The (010) surface plane of orthorhombic La6BO6N3 (space group Cmcm) (terminated by 2 O over LaN) was studied in r2SCAN, where its energy of occupied surface states above the valence band maximum equals 0.17 eV and its isotropic part of the surface stress tensor (positive for tension) equals 3.5 N/m.

The (11-22) surface plane of hexagonal Sc2(HPO3)3 (space group P63/m) (terminated by H (out of H2O2) over O, O (out of PO), HO (out of HPO), Sc2PO, O, P (out of HPO), P (out of PO), HO2 (out of H2O2) and 2 O) was studied in r2SCAN, where its energy of occupied surface states above the valence band maximum equals 0.51 eV, its unoccupied surface-state depth (Ec − Ess) equals 0.16 eV and its isotropic part of the surface stress tensor (positive for tension) equals 0.1 N/m.

Within r2SCAN, the (102) surface plane of monoclinic LaSiP3 (space group P21/c) (terminated by 0.5 P (out of SiP) over La, P, SiP0.5 (out of SiP) and P) is found to have an energy of occupied surface states above the valence band maximum of 0.28 eV and an isotropic part of the surface stress tensor (positive for tension) of 1.2 N/m.

The (10-1) surface of LiTa3O8 (space group P21/c) (ending in O over 2 O and O) was studied in r2SCAN, where its energy of occupied surface states above the valence band maximum equals 0.67 eV and its isotropic part of the surface stress tensor (positive for tension) equals -1.0 N/m.

Within r2SCAN, the (100) surface plane of tetragonal Ge (space group P43212) (terminated by Ge over Ge, Ge and Ge) is found to have an energy of occupied surface states above the valence band maximum of 0.17 eV, an unoccupied surface-state depth (Ec − Ess) of 0.23 eV and an isotropic part of the surface stress tensor (positive for tension) of -0.7 N/m.

Within r2SCAN, the (0001) surface of CaIr2O6 (space group P-31m) (ending in half a plane of Ca over 3 O) is found to have an energy of occupied surface states above the valence band maximum of 0.28 eV and an isotropic part of the surface stress tensor (positive for tension) of -2.7 N/m.

Within r2SCAN, the (10-1) surface plane of monoclinic Ag5BiO4 (space group P21/c) (terminated by half a layer of Ag over O, O, Ag2Bi, Ag2O4, Ag2Bi, O, O, 4 Ag and O) is found to have an energy of occupied surface states above the valence band maximum of 0.11 eV, an unoccupied surface-state depth (Ec − Ess) of 0.80 eV and an isotropic part of the surface stress tensor (positive for tension) of 1.2 N/m.

The (0001) surface plane of rhombohedral MnTi4(PO4)6 (space group R-3) (terminated by Ti over 3 O) was studied in r2SCAN+U, where its energy of occupied surface states above the valence band maximum equals 1.38 eV and its isotropic part of the surface stress tensor (positive for tension) equals -2.3 N/m.